Simulation summary

Ti₃V₂N₄ (C2/m) by SOGGA => DOS near EF (about ±0.2 eV) 0.315 states/eV per atom
AsS (Fm3̄m) by mBEEF (remark: doubtful) => DOS near EF (about ±0.2 eV) 0.645 states/eV per atom
Nb₅MoMn₄ (P4/mmm) by r²SCAN => DOS near EF (about ±0.2 eV) 0.500 states/eV per atom
K₂TaBr₆ (Fm3̄m), +2.4% uniaxial strain along [110] by HSE (remark: doubtful: the cells may be in different spin or electronic states, so their differences needn't come from the stated change) => DOS near EF (about ±0.2 eV) 0.462 states/eV per atom, strain energy -6.909 meV/atom, longitudinal stress in uniaxial tension (+) or compression (−) -0.002 GPa
Hf₄InGe (Cmmm) by GGA-PBEsol => DOS near EF (about ±0.2 eV) 0.577 states/eV per atom
SrAg₂Si₂ (I4/mmm), -2% biaxial strain in the (001) plane by DFT-LDA => DOS near EF (about ±0.2 eV) 0.286 states/eV per atom
SrMg₂Hg₂ (I4/mmm), +2.4% biaxial strain in the (100) plane by r²SCAN (remark: doubtful: the k-mesh, or the interpolation on it, may be too coarse) => DOS near EF (about ±0.2 eV) 0.531 states/eV per atom, strain energy 1.351 meV/atom, average in-plane stress (tensile positive) 0.017 GPa
BAl₃SbAs₃ (P3m1) by HSE => DOS near EF (about ±0.2 eV) 0.032 states/eV per atom
Fe3Zn (Fm-3m) by vdW-DF-cx => DOS near EF (about ±0.2 eV) 1.022 states/eV per atom, Fermi-surface average of vF 2.082 10⁵ m/s, spin polarization near the Fermi level -58.92 %, largest local spin magnetic moment μ_spin 2.311 μ_B
Ru₃Ag₂NiAl₂ (P4/mmm), on the lattice of Ru3Ir2NiAl2 by r²SCAN (remark: doubtful: the run may have ended in a false, metastable or unconverged electronic or spin state) => DOS near EF (about ±0.2 eV) 0.839 states/eV per atom, spin polarization near the Fermi level -23.29 %, largest local spin magnetic moment μ_spin 1.053 μ_B
InGeP (R3m) by vdW-DF3-opt1 => DOS near EF (about ±0.2 eV) 0.307 states/eV per atom, Fermi-surface average of vF 7.741 10⁵ m/s
Zr₆Mo (R3̄) by r²SCAN => DOS near EF (about ±0.2 eV) 1.185 states/eV per atom
Pd₈Mn (I4/mmm) by GGA-PBEsol => DOS near EF (about ±0.2 eV) 1.408 states/eV per atom, spin polarization near the Fermi level 14.68 %, isotropic shear modulus μ (Hill approximation) 64.45 GPa, E_VRH 173.9 GPa, c11 301.1 GPa, c12 105.9 GPa
VMoNi₈ (P4/m), +0.8% uniaxial strain along [100] by r²SCAN+SOC => DOS near EF (about ±0.2 eV) 1.098 states/eV per atom
Cu2SiTe3 (Imm2) by DFT-LDA => DOS near EF (about ±0.2 eV) 0.136 states/eV per atom
ScNi2InN (P4/mmm) by GGA-PBEsol => DOS near EF (about ±0.2 eV) 0.729 states/eV per atom, isotropic shear modulus μ (Hill approximation) 57.16 GPa, E_VRH 152.4 GPa, c11 210.9 GPa, c12 139.6 GPa, c13 80.31 GPa
MoAs2 (Cmc21), at 6 GPa by GGA-PBEsol => DOS near EF (about ±0.2 eV) 0.187 states/eV per atom
Fe₃CoPtNi₅ (Pm) by r²SCAN => DOS near EF (about ±0.2 eV) 0.650 states/eV per atom, spin polarization near the Fermi level -53.17 %, largest local spin magnetic moment μ_spin 3.037 μ_B
Sc₃Ni₂Ag (P4/mmm), -1.2% biaxial strain in the (100) plane by GGA-PBEsol => DOS near EF (about ±0.2 eV) 0.717 states/eV per atom, strain energy 1.961 meV/atom, average in-plane stress (tensile positive) -1.692 GPa
NbRe2Se2Te4 (P3m1) by optPBE-vdW => DOS near EF (about ±0.2 eV) 0.862 states/eV per atom, spin polarization near the Fermi level 18.82 %, largest local spin magnetic moment μ_spin 0.600 μ_B
TaPt₂Se₃Te₃ (P3m1) by mBEEF => DOS near EF (about ±0.2 eV) 0.413 states/eV per atom
Fe5RuPd4 (Cmmm), -1% biaxial strain in the (100) plane by r²SCAN => DOS near EF (about ±0.2 eV) 0.791 states/eV per atom, spin polarization near the Fermi level -28.01 %, largest local spin magnetic moment μ_spin 3.159 μ_B
ZrRu₅Si₄ (P4/mmm) by GGA-PBEsol => DOS near EF (about ±0.2 eV) 0.389 states/eV per atom
Lu₄FeMg₃ (P4/mmm), on the lattice of Lu4FeZn3 by r²SCAN => DOS near EF (about ±0.2 eV) 0.735 states/eV per atom, isotropic shear modulus μ (Hill approximation) 40.30 GPa, E_VRH 105.9 GPa, c11 133.3 GPa, c12 72.45 GPa, c13 83.50 GPa